| compound | system | method | remark | result |
|---|---|---|---|---|
| amorphous Si28B6P4O75 (BPSG, 3 B : 2 P : 14 Si) | reaction B-O + CH3OH → B-OCH3 + H-O of one molecule with one B-O bond, a single B–O bond of 1.38 Å picked for a low-lying TS, where the attacked B has 3 O neighbours and the leaving O has 1 B and 1 Si, inclined at 127° to the bond, with the molecule nearby before it reacts | r2SCAN+rVV10 | the glass is a bond-switching model | B–O distance (attacked atom to leaving atom) 1.42 Å; distance from the molecule-derived O to the attacked B site 1.87 Å; O(molecule)–H(transferred) distance 0.97 Å; leaving O–transferred H separation 2.38 Å |
| BSG oxide with a 4:15 B-to-Si atomic ratio (simulation cell Si30B8O72) | reaction B-O + HCl → B-Cl + H-O of one molecule with one B-O bond, one B–O site (1.37 Å) chosen for a low transition state, B attacked and bonded to 3 O, O leaving and bonded to 1 B and 1 Si at 130° to the bond, measured in the product | r2SCAN+rVV10 | the glass is a bond-switching model; the attacked bond doesn't fully break | B–O distance (attacked atom to leaving atom) 1.64 Å; distance from the molecule-derived Cl to the attacked B site 1.89 Å; Cl(molecule)–H(transferred) distance 2.37 Å; leaving O–transferred H separation 0.97 Å |